{"formula": "K2UO4 (potassium uranate)", "sg": "I4/mmm", "xc": "TASK", "calculated offset of the lowest direct gap above the band gap from the TASK meta-GGA [eV]": 0.05}
{"formula": "Ba2TiO4 (barium orthotitanate)", "sg": "I4/mmm", "xc": "TASK", "calculated offset of the lowest direct gap above the band gap from the TASK meta-GGA [eV]": 0.21}
{"formula": "MgO (magnesium oxide)", "sg": "F-43m", "xc": "TASK", "calculated offset of the lowest direct gap above the band gap from the TASK meta-GGA [eV]": 0.00}
{"formula": "srilankite ZrTi2O6", "xc": "TASK", "calculated offset of the lowest direct gap above the band gap from the TASK meta-GGA [eV]": 0.00}
{"formula": "Cu2 S3 Si1 Te1 Zn1", "sg": "Cm", "xc": "TASK", "calculated offset of the lowest direct gap above the band gap from the TASK meta-GGA [eV]": 0.03}
{"formula": "Ge1 La1 O6 Sb1", "sg": "P312", "xc": "TASK", "calculated offset of the lowest direct gap above the band gap from the TASK meta-GGA [eV]": 0.23}
{"formula": "Al1 As1 Cd1 Se1", "sg": "R3m", "xc": "TASK", "calculated offset of the lowest direct gap above the band gap from the TASK meta-GGA [eV]": 0.00}
{"formula": "Cd1 N2 Si1", "sg": "Pna21", "xc": "TASK", "calculated offset of the lowest direct gap above the band gap from the TASK meta-GGA [eV]": 0.52}
{"formula": "Ba1 Ca6 O17 P4", "sg": "R-3m", "xc": "TASK", "calculated offset of the lowest direct gap above the band gap from the TASK meta-GGA [eV]": 0.00}
{"formula": "lithium hafnium molybdenum oxide Li2HfMoO6", "sg": "R3", "xc": "TASK", "calculated offset of the lowest direct gap above the band gap from the TASK meta-GGA [eV]": 0.08}
{"formula": "Zn4InGaO7", "sg": "P63/mmc", "xc": "TASK", "calculated offset of the lowest direct gap above the band gap from the TASK meta-GGA [eV]": 0.00}
{"formula": "scandium aluminum oxide Sc3AlO6", "sg": "R-3", "xc": "TASK", "calculated offset of the lowest direct gap above the band gap from the TASK meta-GGA [eV]": 0.07}
{"formula": "cubic boron arsenide", "xc": "TASK", "calculated offset of the lowest direct gap above the band gap from the TASK meta-GGA [eV]": 1.89}
{"formula": "calcite-type indium borate", "xc": "TASK", "calculated offset of the lowest direct gap above the band gap from the TASK meta-GGA [eV]": 0.51}